DFT results

When Sn$_2$BiTaO$_6$ in Pmm2 (in the unit cell of Pb$_2$BiTaO$_6$) is calculated with rev-vdW-DF2, the mean nearest-neighbour distance is 2.072 Å and the average of the 6 shortest interatomic distances from the Sn site is 2.566 Å.

We ran HSE06@PBE on AlBN$_2$ in Pmc2$_1$ (+3% strain along the [100] axis, no transverse cell relaxation) and found that its computed band gap is 5.72 eV.